Calculated properties

According to rev-vdW-DF2//r2SCAN+rVV10, the reaction O-H* + Ta(OEt)5 → O-Ta(OEt)4* + EtOH (first ligand exchange) on α-cristobalite SiO2(101) with 4.9 single silanols per nm² (1.63 nm² cell) (remark: r2SCAN+rVV10 missed its lab check on barriers; the path ends above the lowest product, and the step's own rise may be far lower) has an overall energy barrier including desorption (largest rise from any state to a subsequent one) of 1.08 eV.